DFT results

We ran r2SCAN meta-GGA on IrPt3B2 (C2/m) and found that its imaginary part of the interband dielectric function at 3 eV is 13 and its imaginary part of the interband dielectric function at 5 eV is 9.2. We ran r2SCAN+rVV10 on monoclinic Sc₄Te₄Se (C2/m) and found that its imaginary part of the interband dielectric function at 0.5 eV is 6.4, its imaginary part of the interband dielectric function at 0.75 eV is 9.9, its imaginary part of the interband dielectric function at 1 eV is 11, its imaginary part of the interband dielectric function at 1.25 eV is 5.2, its imaginary part of the interband dielectric function at 1.5 eV is 5.5 and its imaginary part of the interband dielectric function at 2 eV is 7.4. We ran r2SCAN meta-GGA on YPd (Pm-3m) and found that its imaginary part of the interband dielectric function at 0.5 eV is 2.5, its imaginary part of the interband dielectric function at 0.75 eV is 2.0, its imaginary part of the interband dielectric function at 1 eV is 2.6, its imaginary part of the interband dielectric function at 1.25 eV is 8.9, its imaginary part of the interband dielectric function at 1.5 eV is 13 and its imaginary part of the interband dielectric function at 2 eV is 8.1. When tetragonal AlPt₂Si (P4mm) is calculated with r2SCAN meta-GGA, the imaginary part of the interband dielectric function at 0.5 eV is 6.0, the imaginary part of the interband dielectric function at 0.75 eV is 9.1, the imaginary part of the interband dielectric function at 1 eV is 12, the imaginary part of the interband dielectric function at 1.25 eV is 14, the imaginary part of the interband dielectric function at 1.5 eV is 18 and the imaginary part of the interband dielectric function at 2 eV is 13. When monoclinic AuCu₂Ge₄ (C2/m) is calculated with r2SCAN meta-GGA, the imaginary part of the interband dielectric function at 3 eV is 10 and the imaginary part of the interband dielectric function at 5 eV is 6.1. When MnNiPtAl (I-4m2) is calculated with r2SCAN meta-GGA, the imaginary part of the interband dielectric function at 0.5 eV is 29, the imaginary part of the interband dielectric function at 0.75 eV is 20, the imaginary part of the interband dielectric function at 1 eV is 15, the imaginary part of the interband dielectric function at 1.25 eV is 11, the imaginary part of the interband dielectric function at 1.5 eV is 12 and the imaginary part of the interband dielectric function at 2 eV is 13. We ran r2SCAN meta-GGA on tetragonal Zn₄Zr₃Se (I4/mcm) and found that its imaginary part of the interband dielectric function at 3 eV is 13 and its imaginary part of the interband dielectric function at 5 eV is 8.8. When Mg2Pd2Pt4P (I4/mmm) is calculated with r2SCAN meta-GGA, the imaginary part of the interband dielectric function at 3 eV is 9.9 and the imaginary part of the interband dielectric function at 5 eV is 6.2.